DFT results

* LaTaO4 (I41/a), holes: r2SCAN + spin-orbit coupling Seebeck coefficient at 900 K (doping 1e+18 per cm³) 864 μV/K, Seebeck coefficient at 900 K (doping 1e+19 per cm³) 666 μV/K, Seebeck coefficient at 900 K (doping 1e+20 per cm³) 467 μV/K, Seebeck coefficient at 900 K (doping 1e+21 per cm³) 269 μV/K